Computed values

Crystal, Space group, Case, Theory, Remark, Result
In2Ga3BAl2P8, Pm, -, SCAN, doubtful: it includes the strain energy of another functional's geometry, E_form -0.38 eV/atom
MgAl5(010) surface, C2/m, slab thickness = 8.8 Å, PBE+D3, -, E_vac − EF 3.66 eV